Simulation summary

Compound, Space group, Case, measured, Theory, Remark, Surface energy [J/m^2]
NiCo2Si6, "P-3m1, no. 164", "(11-20)-oriented surface, 7.5 Å thick film", -, BLYP, doubtful: it includes the strain energy of another functional's geometry, 0.87
ordered PbS0.5Se0.5, "P4mm, no. 99", "(110)-oriented surface, 15.3 Å thick film", -, PBEsol, -, 0.27
L10 FePt, P4/mmm, "(101) surface, 8.7 Å film", -, MACE-MPA-0 (machine-learned potential), -, 1.72
orthorhombic TiNiSi, -, "(001)-oriented surface, 7.0 Å thick film", -, PBE, -, 2.57
L12 LaPd3, -, "(111)-oriented surface, 9.6 Å thick film", -, optB88-vdW, -, 1.32
rock salt zirconium(IV) carbide, -, "(001)-oriented surface, 9.3 Å thick film", ZrC (Fm-3m): mean surface energy = 0.9 J/m², SevenNet-0 (machine-learned potential), -, 1.68
ordered In0.5Al0.5Sb, "R3m, no. 160", "(11-20)-oriented surface, 9.0 Å thick film", -, PET-MAD-S 1.6 (machine-learned potential), -, 0.53
L11 NiCu, -, "(10-10)-oriented surface, 5.0 Å thick film", -, PW91, doubtful: it includes the strain energy of another functional's geometry, 2.26
wurtzite aluminium nitride, -, "(10-10)-oriented surface, 10.8 Å thick film", -, PBEsol+D3(BJ), doubtful: it includes the strain energy of another functional's geometry, 2.88
ThCr2Si2-type ScCo2Si2, -, "(100)-oriented surface, 7.5 Å thick film", -, LDA, doubtful: it includes the strain energy of another functional's geometry, 2.65
ReSTe, "F-43m, no. 216", "(001)-oriented surface, 15.2 Å thick film", -, PBE, -, 0.49
PdNi2, "I4/mmm, no. 139", "(101)-oriented surface, 7.7 Å thick film", -, MEAM (force field), -, 1.81